Q: What does r2SCAN+rVV10 give for the etch step OH(g) → OH (on the site's own Si and its neighbour Si), with the surface's Si-Si parted (the first reaction of OH• near the Si-Si back bond of (*Si)(*SiH)2Si(OH)) on Si(110), with one H on each top Si atom (1.25 nm² cell)?
A: The r(Si-O) at the TS, bond formed is 1.92 Å and the lower bound for the TS imaginary mode (magnitude) is 260 cm^-1.